Computed values

## AgSnSb (P3m1), (0001) in-plane biaxial strain of +1%
PBEsol+SOC results
DOS near E_F (about ±0.2 eV): 0.456 states/eV per atom
average Fermi velocity: 8.478 10⁵ m/s

## Mg2AlSi2 (Immm), -0.8% strain applied along the [010] axis
optB88-vdW results
DOS near E_F (about ±0.2 eV): 0.343 states/eV per atom

## Ni2Al3 (I4/mmm), +1.2% uniaxial strain along [100]
DFT-PBEsol results
DOS near E_F (about ±0.2 eV): 0.266 states/eV per atom
total energy per atom referenced to zero strain: 0.381 meV/atom
axial stress under uniaxial loading (tensile positive): 0.790 GPa

## InPbSb (P6_3mc), (0001) in-plane biaxial strain of +1.5%
DFT-HSE06 results
remark: doubtful
DOS near E_F (about ±0.2 eV): 0.276 states/eV per atom

## Sc3Sn (Pm-3m), at the lattice parameters of Ti3Sn
DFT-PBEsol results
DOS near E_F (about ±0.2 eV): 1.396 states/eV per atom
average Fermi velocity: 2.238 10⁵ m/s
polycrystalline shear modulus in the Voigt-Reuss-Hill approximation: 60.73 GPa
VRH Young's modulus: 161.0 GPa
C11: 198.2 GPa
C12: 131.8 GPa

## Sr2MgCd3 (Cm)
DFT-r2SCAN results
DOS near E_F (about ±0.2 eV): 0.629 states/eV per atom
polycrystalline shear modulus in the Voigt-Reuss-Hill approximation: 15.16 GPa
VRH Young's modulus: 39.41 GPa
Poisson's ratio ν_H in the Hill approximation: 0.299
polycrystalline longitudinal sound velocity: 3.250 km/s
polycrystalline shear wave velocity: 1.739 km/s

## NiCu4 (I4/mmm)
MS0 results
DOS near E_F (about ±0.2 eV): 0.484 states/eV per atom

## HfFeNiSi2 (I-4m2)
WC results
DOS near E_F (about ±0.2 eV): 0.588 states/eV per atom